Computed values

We ran TASK on an O vacancy with 2 N in place of 2 O beside it near the interface of orthorhombic Hf0.5Zr0.5O2(100) on amorphous Al2O3 (0.7 Å into the amorphous Al2O3 from interface 1) (remark: one site in one model; a metastable level in HSE06; the same calculation in HSE06 missed its lab check) and found that its CTL (+2/+1) relative to the o-Hf0.5Zr0.5O2 VBM is 1.88 eV and its CTL (+1/0) relative to the o-Hf0.5Zr0.5O2 VBM is 1.69 eV.

When Si_Hf near the o-Hf0.5Zr0.5O2(100)/a-SiO2 interface (6.3 Å into the orthorhombic Hf0.5Zr0.5O2 from interface 1, at a site bonded to 7 O) is calculated with DFT (r2SCAN) (remark: one site in one model; involves a charge at which the stack's own anions bond to each other; the same calculation in HSE06 missed its lab check), the CTL (+2/0) relative to the o-Hf0.5Zr0.5O2 VBM is 0.32 eV.